Simulation summary

CaNi₂In₂ (space group C2/m), (010) facet, 6.0 Å slab / PBEsol / γ_surf 1.12 J/m2
NaCu₄S₄ (space group P-3m1), (11-20) facet, 7.5 Å slab / PBEsol / γ_surf 0.50 J/m2
LaSnSe (space group P4/nmm), (100) facet, 16.7 Å slab / LDA (remark: doubtful: it includes the strain energy of another functional's geometry) / γ_surf 0.97 J/m2
Be₂SnSiP₄ (space group I-4), (100) facet, 13.1 Å slab / SCAN+rVV10 (remark: doubtful: it includes the strain energy of another functional's geometry) / γ_surf 1.35 J/m2
Ti5CuAl4 (space group P4/mmm), (101) surface, 5.5 Å film / PBEsol / γ_surf 2.31 J/m2
CeSb (space group Fm-3m), (001) surface, 15.7 Å film / MACE-MPA-0 (machine-learned potential) / γ_surf 0.56 J/m2
LuAg4 (space group I4/m), (101) surface, 10.5 Å film / r2SCAN+SOC (remark: doubtful: it includes the strain energy of another functional's geometry) / γ_surf 1.38 J/m2
Cd₃Zn₃S₄Se₂ (space group C2), (100) facet, 12.1 Å slab / r2SCAN+SOC (remark: doubtful: it includes the strain energy of another functional's geometry) / γ_surf 0.41 J/m2
SrCa₂Ga₂ (space group I4/mmm), (100) facet, 14.5 Å slab / PBEsol / γ_surf 0.58 J/m2
Cd₃Zn₂S₂Te₃ (space group R3m), (11-20) facet, 6.4 Å slab / GAM (remark: doubtful: it includes the strain energy of another functional's geometry) / γ_surf 0.15 J/m2
YPdNiIn (space group F-43m), (110) facet, 9.3 Å slab / HSE06 (remark: doubtful: it includes the strain energy of another functional's geometry) / γ_surf 1.01 J/m2
W₅As₄ (space group I4/m), (110) facet, 6.8 Å slab / optPBE-vdW (remark: doubtful: it includes the strain energy of another functional's geometry) / γ_surf 1.19 J/m2